Simulation summary

Q: What does HSE06 give for Ba2PdH2S10O34 in P-1?
A: The computed E$_{gap}$ is 3.83 eV.

Task: estimate the r²SCAN result for In$_3$Ir$_2$MgCa$_2$ in Cm, #8.
Answer: stiffness matrix element C$_{46}$ 2.7 GPa

Q: What does r²SCAN give for GaNi$_9$Cr$_2$ in P4/mmm, #123?
A: The ħω_p (intraband, unscreened) is 3.01 eV, the smallest eigenvalue of the unscreened plasma frequency tensor is 2.41 eV, the lowest-energy plasmon is 12.62 eV, the LSPR quality factor −ε′/ε″ (λ = 633 nm) is 0.41, the fraction of incident sunlight absorbed by an opaque specimen is 32 % and the daylight transmittance of a 10 nm film is 14 %.

Q: What does r²SCAN give for tetragonal Ge₂Ni₂Sm in I4/mmm?
A: The intraband plasma frequency is 4.81 eV, the root-mean-square Fermi velocity is 4.88 ×10⁵ m/s, the bulk resistivity × electron mean free path is 11.5 ×10⁻¹⁶ Ω m², the minimum unscreened plasma frequency is 4.36 eV, the Drude plasma energy (maximum over directions) is 5.60 eV and the figure of merit ρλ along the optimal transport axis is 9.60 ×10⁻¹⁶ Ω m².